When C2/m β-Ga<sub>2</sub>O<sub>3</sub> with 4.17% Ti-for-Ga substitution (1.6×10²¹ dopants per cm³) (periodic array of neutral dopants, site beside 6 O, at the undoped r2SCAN lattice, site symmetry m, no spin-orbit coupling) is calculated with HSE06 on r2SCAN geometries (remark: not checked against measurements), the mean energy of the lowest minority-spin Ti d level in the conduction band (above the valence band edge) is 6.87 eV, the bottom of the lowest minority-spin Ti d level in the conduction band (above the valence band edge) is 6.58 eV, the top of the lowest minority-spin Ti d level in the conduction band (above the valence band edge) is 7.10 eV, the filling of the lowest minority-spin Ti d level in the conduction band is 0.0 % and the share on Ti of the lowest minority-spin Ti d level in the conduction band is 70 %.